Compound, System, Theory, Remark, QTAIM charge of the attacked Nb center [e], net Bader charge on the departing O [e], Bader charge q of the N from the incoming molecule [e], Transferred-H Bader charge [e]
Nb2O5 with an amorphous structure, "reaction Nb-O + NH3 → Nb-NH2 + H-O of one molecule with one Nb-O bond, at one 1.84 Å bond picked for a low transition state, with the attacked Nb bonded to 5 O, and the leaving O to 2 Nb at an angle of 132° to the bond, with the molecule beside it, before it reacts", r2SCAN+rVV10, a learned potential made the glass; other bonds change too, 2.81, -1.09, -1.26, 0.47